{"formula": "monoclinic Hg4ZnCdTe6", "sg": "#5", "xc": "DFT (PBE)", "enthalpy of mixing ΔH_mix from the C2 end members Hg2ZnTe3 and Hg2CdTe3 [meV/atom]": -0.238}